Calculations on Cu2Be2GeO5 [P2/c] with r²SCAN yield a ρ of 4.67 g/cm³, an E_hull (compound itself excluded from the hull) of 107 meV/atom, a cohesive energy per atom of 5.14 eV atom⁻¹ and a total density of states (TDOS) at E_F of 0.03 per eV per atom. With r²SCAN+U, we obtain for CsFePO5 [P-1] a B_0 of 26 GPa. Calculations on CuNiFeKrS₄ [P1̄] with r²SCAN+rVV10 (remark: the magnetic order is undecided) yield a maximum atomic magnetic moment μ_max of 1.89 Bohr magnetons, a spontaneous magnetization of 0.04 T and a magnitude of the spin polarisation P at the Fermi energy of 62 %. Calculations on MnSc₂S₄ (manganese scandium sulfide) [Fd3̄m] with r²SCAN yield an E_form of -1.9 eV atom⁻¹.